DFT results

1. polar orthorhombic hafnium dioxide [Pca2_1], (H_i + C_O) complex, charge -3, at a 4-fold site of O, C1 symmetry, local vibrational mode: the 4th highest of 4: r2SCAN share of the mode's kinetic energy (on the defect's C) 0.78
2. β-Si3N4(0001) with surface densities of 6.0 nm⁻² for NH2 and 6.0 nm⁻² for NH, band of the antisymmetric Si-N stretch of N bonded to Hf and two Si (one mode per cell) at the reacting site after the step N-H* + Hf(OMe)4 → N-Hf(OMe)3* + MeOH, lateral cell size 1.5 nm²: PBEsol (remark: the product may have lower forms) mean length of the stretching bonds 1.691 Å
3. gas-phase elimination of atomic bromine from TiCl2Br2⁺ yielding TiCl2Br⁺: ωB97M-V//ωB97X-D3(BJ) (remark: not checked against measurements) dissociation energy at 0 K 1.49 eV
4. c-elemental silicon, (Va_Si + S_Si) complex, charge +1, spin 1/2, about Cs symmetry, nucleus: Si with 4 Si at 2.35 to 2.36 Å, 5.92 Å from the atom with the most spin, mean of 2 alike: HSE06 net spin on the atom (in its Voronoi cell) 0.016 electrons, net s spin on the atom (in its PAW sphere) 0.001 electrons, net p spin on the atom (in its PAW sphere) 0.006 electrons